With RPBE, we obtain for the Ru adatom on pseudomorphic 2 ML Ni/Cu(111) (remark: not checked against measurements; the added element's arrangement is assumed) a hopping diffusion barrier in the easiest direction of 0.100 eV.
Calculations on a single Mo adatom on Ir(111) with r2SCAN+rVV10 (remark: this method missed its lab check on barriers) yield a hopping diffusion barrier in the easiest direction of 0.575 eV.
With DFT (PBEsol), we obtain for a single Cu adatom on N-covered Ru(0001) (θ_N = 0.25 ML) (remark: not checked against measurements; the added element's arrangement is assumed) a hopping diffusion barrier in the easiest direction of 0.153 eV.
Calculations on a single Ru adatom on two layers of pseudomorphic Ag on W(110) with DFT (PBEsol) (remark: not checked against measurements; the adatom is partly embedded, or the surface buckles under it; probably depends on the cell's size; the added element's arrangement is assumed) yield a hopping diffusion barrier in the easiest direction of 0.493 eV and a barrier for exchange with a surface atom of 0.854 eV.
Calculations on one Ta adatom on unpassivated Si(100) with buckled Si–Si dimers in a p(2×2) arrangement with rev-vdW-DF2 (remark: the same calculation in r2SCAN+rVV10 missed its lab check on barriers) yield a hopping diffusion barrier in the easiest direction of 2.169 eV.
With RPBE, we obtain for a single Ru adatom on Mo(110) with Bi in a quarter of its top layer (remark: not checked against measurements; the adatom is metastable, as it's lower once it enters or rearranges the surface; it may sink or react before it hops; the adatom is partly embedded, or the surface buckles under it; the added element's arrangement is assumed) a hopping diffusion barrier in the easiest direction of 1.162 eV and a barrier for exchange with a surface atom of 0.174 eV.
Calculations on a lone H ad-atom directly on AlN(10-10), with no layer in between with HSE06//r2SCAN+rVV10 (remark: the same calculation in r2SCAN+rVV10 missed its lab check on barriers) yield a hopping diffusion barrier in the easiest direction of 1.736 eV and a hopping diffusion barrier in the second easiest direction of 2.132 eV.
With DFT (PBEsol), we obtain for a single Ru adatom on Ta(110) with Ir in a quarter of its top layer (remark: not checked against measurements; the added element's arrangement is assumed) a hopping diffusion barrier in the easiest direction of 0.911 eV and a barrier for exchange with a surface atom of 0.833 eV.
With DFT (PBEsol), we obtain for Ru/Ag(110) (single adatom) (remark: the same calculation in r2SCAN+rVV10 missed its lab check on barriers; the adatom is metastable, as it's lower once it enters or rearranges the surface) a hopping diffusion barrier in the easiest direction of 0.471 eV, a hopping diffusion barrier in the second easiest direction of 1.934 eV and a barrier for exchange with a surface atom of 0.331 eV.
With DFT (PBEsol), we obtain for an isolated Mo adatom on strained Ti(0001) (in-plane ε_xx = ε_yy = −1.5%) (remark: not checked against measurements; a lower route may have been missed; the program warned about an electronic state; functionals disagree on its spin) a hopping diffusion barrier in the easiest direction of 0.231 eV.
With rev-vdW-DF2, we obtain for a lone Si ad-atom directly on GaN(10-10), with no layer in between (remark: the same calculation in r2SCAN+rVV10 missed its lab check on barriers; the adatom is metastable, as it's lower once it enters or rearranges the surface) a hopping diffusion barrier in the easiest direction of 0.412 eV and a hopping diffusion barrier in the second easiest direction of 2.085 eV.
With r2SCAN+rVV10, we obtain for a single Mo adatom on Co(0001) with 0.25 ML Zr substituted into the top layer (remark: not checked against measurements; functionals disagree on its spin; the added element's arrangement is assumed) a hopping diffusion barrier in the easiest direction of 0.820 eV.
Calculations on an isolated Sb adatom on clean Ta-terminated θ-TaN(0001) with r2SCAN+rVV10 (remark: this method missed its lab check on barriers; the slab's magnetism may be an artefact) yield a hopping diffusion barrier in the easiest direction of 0.470 eV.
Calculations on an isolated Ru adatom on 2 ML of pseudomorphic Ru on Rh(111) with DFT (PBEsol) (remark: not checked against measurements; the added element's arrangement is assumed) yield a hopping diffusion barrier in the easiest direction of 0.598 eV.
Calculations on a lone Pd ad-atom directly on TiN(100), with no layer in between with RPBE (remark: the same calculation in r2SCAN+rVV10 missed its lab check on barriers; the program warned about an electronic state) yield a hopping diffusion barrier in the easiest direction of 0.171 eV.